Calculated properties

Formula; System; Method; Remark; Result
amorphous InGaZnO4; O atom (of those within 4 Å) whose 1s level changes most at an O vacancy holding one H (charge +1); LAK ΔSCF on r²SCAN geometries; "not checked against measurements; a learned potential made the glass; without the cell's charged background, about 0.2 eV higher per unit of positive charge; some sites aren't minima in HSE06; some sites include a lasting rearrangement of the glass"; "O 1s core-level shift (CLS) from the mean O 1s binding energy of the defect-free film, averaged over the 3 sites with 2 In and 2 Zn nearest neighbours -0.05 eV; O 1s core-level shift (CLS) from the mean O 1s binding energy of the defect-free film, averaged over the 4 sites with 3 In and 1 Zn nearest neighbours -0.05 eV; O 1s core-level shift (CLS) from the mean O 1s binding energy of the defect-free film, averaged over the 5 sites with 1 In and 2 Ga nearest neighbours 0.48 eV; ΔE_B(O 1s) relative to the O average in the defect-free film (mean of the 3 sites coordinated to 1 In, 2 Ga and 1 Zn) 0.79 eV; ΔE_B(O 1s) relative to the O average in the defect-free film (mean of the 4 sites coordinated to 1 In, 1 Ga and 1 Zn) 0.09 eV; ΔE_B(O 1s) relative to the O average in the defect-free film (mean of the 4 sites coordinated to 1 In, 1 Ga and 2 Zn) 0.50 eV"
non-crystalline HfO2 on top of a single WSe2 monolayer; "O atom (bonded to 5 Hf at 2.06 to 2.69 Å; 4.1 Å into the amorphous HfO2 from the interface) in a stack"; HSE06 ΔSCF on HSE06+D3(BJ) geometries; "atoms' shifts narrowly missed their lab check; one small model of the interface"; ΔBE(O 1s) vs. the amorphous HfO2 interior mean 0.01 eV